Calculated properties

crystal	symmetry	system	method	remark	E_surf [J m-2]
Al3GaN4(100)	Pmn21	-	r2SCAN	-	2.38
ZnDyCsSe3(010)	Cmcm	-	r²SCAN+rVV10	-	0.39
NiAg4Sn4	P-6m2	(10-10) surface, no spin	r2SCAN	-	0.75
AlCu17P9(010)	Pmm2	-	r2SCAN	-	0.95
SrTi(BO3)2	R-3	(10-17) surface	r²SCAN+rVV10	-	0.97
LiNbO3-type ZnPbO3(01-12)	R3c	-	r2SCAN	may be polar	1.25
IrPS(100)	P213	-	r²SCAN+rVV10	-	1.96
La3KTe4(001)	I4/mmm	-	r²SCAN+rVV10	-	0.51